When Ag2CdSiTe4 (space group I-42m) is calculated with MACE-MPA-0 (machine-learned potential), the mean atomic volume is 32.7 Å^3/atom. We ran HSE06 on NbAuAl2 (space group P4/mmm) and found that its formation energy is -0.35 eV atom⁻¹. When rock-salt MgSe (+4.5% equibiaxial strain in (110), other strain components zero) is calculated with PBEsol (remark: without LO-TO splitting), the ω_max(Γ) is 154 cm⁻¹. We ran HSE06 on ordered Mg0.25Cd0.5Zn0.25Se (space group R3m) and found that its mean atomic volume is 26.9 Å^3/atom. We ran PBEsol+D3 on Cu2CaGeS4 (space group I-42m) and found that its calculated bandgap energy is 1.13 eV. When Ba2SrSc (space group Pmmm) is calculated with LDA, the mean atomic volume is 40.6 Å^3/atom. When Zr3Ga5 (space group Pmmm) is calculated with HSE06, the ΘD (elastic) is 398.3 K. We ran WC on CsRbHCl (space group R3m) (under biaxial strain of +1.6% in the (0001) plane) and found that its mean atomic volume is 33.9 Å^3/atom.